First-principles data

| Formula | Symmetry | Case | Theory | Result |
|---|---|---|---|---|
| TiAl2 | #141 | silver-for-aluminum substitution (next to 8 Al and 4 Ti), site fraction 1/16 | r2SCAN meta-GGA | density of states within about 0.4 eV of the Fermi energy 0.432 states/eV per atom |
| ordered SnS1.5Se0.5 | #2 | freestanding sheet, 1L | r2SCAN+D3(BJ) | electron band mass 0.36 m_e |